Computed values

- B_Ti defect 0.4 Å beneath the Si/Ti-terminated (210) surface of TiSi, lattice parameters b < c < a, B relaxed off-site: rev-vdW-DF2 height of the boron atom over the uppermost atoms of the pristine surface -1.19 Å, off-site relaxation distance of boron 1.34 Å, d_min(B–Si) 2.13 Å, d_min(B–Ti) 2.19 Å, Bader charge on B -1.21 e, maximum relaxation distance of any host atom 0.32 Å